Simulation summary

Task: estimate the LDA (VWN) result for Co_{Ru} (site 3 of 5) in Ru₄Mo (space group P6̄m2) (12.5% Co doping) (remark: doubtful).
Answer: net spin moment of the cell 1.039 μB

Q: What does PBEsol give for neutral V_{Zr} in Zr₂TiHfO₈ (space group I4̄2m) (supercell of 24 atoms)?
A: The net spin moment of the cell is 4 μB and the largest spin moment on one atom is 0.417 μB.

Task: estimate the PBE result for neutral V_{Si} (6-fold site) in Ge₃Si₃N₈ (space group R3̄m) (supercell of 28 atoms).
Answer: net spin moment of the cell 3.947 μB and largest spin moment on one atom 0.366 μB

Q: What does r2SCAN give for I substituting for S (next to 3 Mo) in W3MoS2Se6 (space group P3m1) (1 in 6) (remark: doubtful: the moment doesn't fit the electron count, so bands are partly filled on this k-mesh)?
A: The net spin moment of the cell is 0.577 μB and the largest spin moment on one atom is 0.136 μB.

Task: estimate the LDA result for a neutral W vacancy (next to 6 Se) in W2SSe3 (space group P3m1) (24-atom cell).
Answer: net spin moment of the cell 0.094 μB and largest spin moment on one atom 0.007 μB

Q: What does LDA give for Sb_{Se} (site 1 of 3) in Mo₂SSe₃ (space group P3m1) (site fraction 1/12) (remark: doubtful: the moment doesn't fit the electron count, so bands are partly filled on this k-mesh)?
A: The net spin moment of the cell is 0.580 μB and the largest spin moment on one atom is 0.076 μB.

Task: estimate the r²SCAN+D3(BJ) result for Cl_{S} (next to 3 In) in GaInSSe (space group R3m) (site fraction 1/8) (remark: doubtful: the moment doesn't fit the electron count, so bands are partly filled on this k-mesh).
Answer: net spin moment of the cell 0.711 μB and largest spin moment on one atom 0.055 μB

Task: estimate the PBE+D3 result for I_{Se} (site 2 of 3) in GaIn₃Se₃S (space group P3m1) (site fraction 1/12) (remark: doubtful).
Answer: net spin moment of the cell 0.000 μB and largest spin moment on one atom 0.000 μB

Task: estimate the LDA result for Sb substituting for Ge in a sheet of GeTiO3 (1 in 6).
Answer: net spin moment of the cell 1 μB and largest spin moment on one atom 0.149 μB

Task: estimate the PBEsol result for C substituting for N in γ-Si3N4 (space group Fd-3m) (3.12% C).
Answer: net spin moment of the cell 0.999 μB and largest spin moment on one atom 0.248 μB

Task: estimate the PBE+D3(BJ) result for S_{Br} in NiBrI (space group R3m) (site fraction 1/8) (remark: doubtful: the moment doesn't fit the electron count, so bands are partly filled on this k-mesh).
Answer: net spin moment of the cell 0.768 μB and largest spin moment on one atom 1.231 μB

Q: What does r2SCAN give for neutral Ti_{W} in WTiN₂ (space group Pmm2) (supercell of 32 atoms) (remark: doubtful: the moment doesn't fit the electron count, so bands are partly filled on this k-mesh)?
A: The net spin moment of the cell is 1.022 μB and the largest spin moment on one atom is 0.203 μB.

Task: estimate the PBE result for neutral V_{Al} (site 2 of 3) in Al₃GaO₆ (space group Cm) (supercell of 30 atoms).
Answer: net spin moment of the cell 2.997 μB and largest spin moment on one atom 0.424 μB

Task: estimate the PBEsol result for neutral Mg_{Ge} in Ga₂MgGeN₄ (space group I4̄) (supercell of 32 atoms) (remark: doubtful: the moment doesn't fit the electron count, so bands are partly filled on this k-mesh).
Answer: net spin moment of the cell 1.315 μB and largest spin moment on one atom 0.178 μB

Q: What does optB86b-vdW give for neutral V_{Hf} (site 1 of 2) in ZrHf₃O₈ (space group Pmm2) (supercell of 24 atoms)?
A: The net spin moment of the cell is 4 μB and the largest spin moment on one atom is 0.584 μB.

Q: What does LAK give for Ag_{Ni} in half-Heusler NiScSb (12.5% Ag doping) (remark: doubtful)?
A: The net spin moment of the cell is 0.242 μB and the largest spin moment on one atom is 0.022 μB.

Task: estimate the PBEsol result for Ga_{Ti} in SnTiO₄ (space group F4̄3m) (site fraction 1/4).
Answer: net spin moment of the cell 1 μB and largest spin moment on one atom 0.158 μB

Task: estimate the PBEsol result for In_{Ge} in α-quartz GeO₂ (space group P3₁21) (site fraction 1/9).
Answer: net spin moment of the cell 1 μB and largest spin moment on one atom 0.222 μB

Task: estimate the LDA result for neutral Coᵢ in Ga₅CoY (space group P4/mmm) (supercell of 28 atoms) (remark: doubtful).
Answer: net spin moment of the cell 0.002 μB and largest spin moment on one atom 0.002 μB

Q: What does HSEsol give for a vanadium atom occupying a W lattice site (site 1 of 3) in MoW₃O₁₂ (space group P4) (site fraction 1/6) (remark: doubtful)?
A: The net spin moment of the cell is 0.500 μB and the largest spin moment on one atom is 0.080 μB.

Task: estimate the r²SCAN+rVV10 result for Bi_{Mo} (site 2 of 3) in Mo₃WS₈ (space group Pmm2) (site fraction 1/6) (remark: doubtful).
Answer: net spin moment of the cell 0.937 μB

Task: estimate the LDA result for neutral Hᵢ in LiSi₂N₃ (space group Cmc2₁) (supercell of 36 atoms).
Answer: net spin moment of the cell 1 μB and largest spin moment on one atom 0.081 μB

Task: estimate the TPSS result for B_{C} in SnSi₃C₄ (space group P4̄3m) (site fraction 1/16).
Answer: net spin moment of the cell 1.021 μB and largest spin moment on one atom 0.202 μB

Q: What does rev-vdW-DF2 give for a neutral N vacancy in Ge3N4 (space group I-43d) (28-atom cell) (remark: doubtful)?
A: The net spin moment of the cell is 0.118 μB and the largest spin moment on one atom is 0.009 μB.

Q: What does LDA give for S_{Cl} in CaHCl (space group P6₃/mmc) (site fraction 1/8) (remark: doubtful: the moment doesn't fit the electron count, so bands are partly filled on this k-mesh)?
A: The net spin moment of the cell is 0.611 μB and the largest spin moment on one atom is 0.090 μB.

Task: estimate the PBE result for neutral V_{C} in FeAgC₂O₆ (space group R3̄) (supercell of 30 atoms) (remark: not the ground state).
Answer: net spin moment of the cell 11 μB and largest spin moment on one atom 2.526 μB

Task: estimate the PBEsol result for a neutral Cl vacancy in PbCl2 (space group Fm-3m) (24-atom cell) (remark: doubtful).
Answer: net spin moment of the cell 0.481 μB and largest spin moment on one atom 0.021 μB

Task: estimate the PBE+D3(BJ) result for a neutral In interstitial in InGa2Al3N6 (space group P3m1) (36-atom cell) (remark: doubtful: the moment doesn't fit the electron count, so bands are partly filled on this k-mesh).
Answer: net spin moment of the cell 0.605 μB and largest spin moment on one atom 0.072 μB

Q: What does LDA give for I_{Te} (site 2 of 3) in W₄Se₅Te₃ (space group P3m1) (site fraction 1/9) (remark: doubtful)?
A: The net spin moment of the cell is 0.164 μB and the largest spin moment on one atom is 0.031 μB.

Task: estimate the LDA result for neutral V_{Al} (site 3 of 7) in Al₇AsSb₆ (space group R3m) (supercell of 42 atoms) (remark: doubtful).
Answer: net spin moment of the cell 0.984 μB

Task: estimate the PBE result for neutral Hᵢ in ZnMgSe₂ (space group P3m1) (supercell of 36 atoms).
Answer: net spin moment of the cell 1 μB and largest spin moment on one atom 0.402 μB

Task: estimate the LDA result for neutral V_{B} in AlBN₂ (space group Cm) (supercell of 32 atoms).
Answer: net spin moment of the cell 3 μB and largest spin moment on one atom 0.447 μB